First-principles data

When LiSmAu2P2 in P-3m1, No. 164 is calculated with PET-OMat-S (machine-learned potential) (remark: without LO-TO splitting), the highest optical phonon frequency at Γ is 261 cm^-1.